| crystal | space group | theory | result |
|---|---|---|---|
| Pd6SnSbTe | #107 | DFT-r2SCAN | elastic tensor component C11 155 GPa; elastic tensor component C12 93.8 GPa; elastic tensor component C13 91.2 GPa; elastic tensor component C33 156 GPa; elastic tensor component C44 37.3 GPa; elastic tensor component C66 56.0 GPa |
| La6SiSe2S3 | #12 | r²SCAN+rVV10 | Se 4p-band center vs. E_F (occupied states) -4.24 eV; number of electrons in occupied 3p states per S atom 4.5; S 3p-band center vs. E_F (occupied states) -4.54 eV |
| Th2OsI2 | R-3m | DFT-HSE06 | calculated E_g 0.0 eV |
| C15H10ClFO | #2 | r²SCAN+rVV10 | d_NN(C–H) 1.08 Å; d_NN(C–O) 1.23 Å; C–C nearest-neighbor distance 1.35 Å; d_NN(C–F) 1.35 Å; d_NN(C–Cl) 1.73 Å |
| Sr2YCu2GaO7 | Ima2 | DFT-r2SCAN | average spin moment m_s per Cu site including the moments it induces 0.62 Bohr magnetons |
| ordered PdIn0.25Al0.75 | #166 | DFT-r2SCAN | number of electrons in occupied 4d states per Pd atom 9.4; Pd 4d-band center vs. E_F (occupied states) -3.94 eV; number of electrons in occupied 5s states per In atom 1.0; In 5s-band center vs. E_F (occupied states) -7.17 eV; number of electrons in occupied 5p states per In atom 2.2; In 5p-band center vs. E_F (occupied states) -4.10 eV |
| PdAg12Au3 | P4/mmm | DFT-r2SCAN | Bader partial charge averaged over Pd sites -0.22 e; Bader partial charge averaged over Ag sites 0.11 e; Bader partial charge averaged over Au sites -0.35 e |
| SnGeSi2 | I-42d | DFT-r2SCAN | number of electrons in occupied 5s states per Sn atom 1.3; occupied Sn 5s band center relative to the valence band maximum -8.03 eV; number of electrons in occupied 5p states per Sn atom 2.6; occupied Sn 5p band center relative to the valence band maximum -3.40 eV; number of electrons in occupied 4s states per Ge atom 1.3; occupied Ge 4s band center relative to the valence band maximum -9.55 eV |